DFT results

- additional Ni atom in phosphosilicate glass (PSG) containing one P atom for every eight Si atoms, 0 charge state, average over supercells: r²SCAN+rVV10 on r²SCAN geometries (remark: not checked against measurements; the glass is a bond-switching model; an electronic state is unsure) barrier to migrate 10 Å from its lowest site 2.06 eV
- extra molybdenum atom in CH₂-bridged organosilicate glass (SiCOH) with a CH₂ bridge fraction of 0.25, 0 charge state, average over supercells: r²SCAN+rVV10 on r²SCAN geometries (remark: not checked against measurements; the glass is a bond-switching model; a lower path may be missing) barrier to migrate 10 Å from its lowest site 2.48 eV
- amorphous Si₃N₄ with one added Ti atom, +1 charge state, average over supercells: HSE06 on r²SCAN geometries (remark: not checked against measurements; a learned potential made the glass; the guest binds to a flaw of the glass in some cells; a lower path may be missing; charge or spin leaves the guest in some cells) barrier to migrate 10 Å from its lowest site 4.09 eV
- an extra Y atom in amorphous In2O3, charge +3, mean over cells: r²SCAN+rVV10 on r²SCAN geometries (remark: not checked against measurements; a learned potential made the glass) barrier to migrate 10 Å from its lowest site 3.67 eV
- an extra Ir atom in amorphous CaMgSi2O6, charge 0, mean over cells: r²SCAN (remark: not checked against measurements; a learned potential made the glass) barrier to migrate 10 Å from its lowest site 2.60 eV
- an extra Pt atom in amorphous Si3N4, charge 0, mean over cells: PBEsol on r²SCAN geometries (remark: not checked against measurements; a learned potential made the glass; the guest binds to a flaw of the glass in some cells; a lower path may be missing; the glass settles at the lowest site, which raises the barrier) barrier to migrate 10 Å from its lowest site 3.57 eV
- an extra Au atom in amorphous HfSiO4, charge +1, mean over cells: PBEsol on r²SCAN geometries (remark: not checked against measurements; a learned potential made the glass; a lower path may be missing) barrier to migrate 10 Å from its lowest site 1.29 eV
- an extra W atom in hydrogenated amorphous silicon carbonitride (SiCN:H) with 21% H, charge 0, mean over cells: PBEsol on r²SCAN geometries (remark: not checked against measurements; the glass is a bond-switching model; the guest binds to a flaw of the glass in some cells; a lower path may be missing; the glass settles at the lowest site, which raises the barrier) barrier to migrate 10 Å from its lowest site 5.12 eV
- amorphous HfO₂ with one added Na atom, +1 charge state, average over supercells: r²SCAN+rVV10 on r²SCAN geometries (remark: not checked against measurements; a learned potential made the glass; a lower path may be missing) barrier to migrate 10 Å from its lowest site 2.75 eV
- amorphous La₂O₃ with one added Ag atom, 0 charge state, average over supercells: HSE06 on r²SCAN geometries (remark: not checked against measurements; a learned potential made the glass; the glass settles at the lowest site, which raises the barrier; charge or spin leaves the guest in some cells) barrier to migrate 10 Å from its lowest site 2.30 eV
- amorphous GeO₂ with one added Ni atom, +2 charge state, average over supercells: r²SCAN+rVV10 on r²SCAN geometries (remark: not checked against measurements; a learned potential made the glass) barrier to migrate 10 Å from its lowest site 1.58 eV
- additional La atom in phosphosilicate glass (PSG) containing one P atom for every eight Si atoms, +1 charge state, average over supercells: HSE06 on r²SCAN geometries (remark: not checked against measurements; the glass is a bond-switching model; a lower path may be missing) barrier to migrate 10 Å from its lowest site 2.56 eV
- extra tantalum atom in CH₂-bridged organosilicate glass (SiCOH) with a CH₂ bridge fraction of 0.25, +1 charge state, average over supercells: r²SCAN (remark: not checked against measurements; the glass is a bond-switching model; an electronic state is unsure; a saddle is unconfirmed; a lower path may be missing) barrier to migrate 10 Å from its lowest site 4.94 eV
- an extra Ni atom in hydrogenated amorphous silicon carbide (SiC:H) with 42% H, charge 0, mean over cells: DD-PBE0 on r²SCAN geometries (remark: not checked against measurements; the glass is a bond-switching model) barrier to migrate 10 Å from its lowest site 1.83 eV
- Ag_i in a-SiOCN:H (11% H), 0 charge state, average over supercells: HSE06 on r²SCAN geometries (remark: not checked against measurements; the glass is a bond-switching model) barrier to migrate 10 Å from its lowest site 1.12 eV